{"compound": "monoclinic Ag2Al5", "space_group": "C2/m", "method": "HSE06", "density of states within about 0.2 eV of the Fermi energy [states/eV per atom]": 0.289}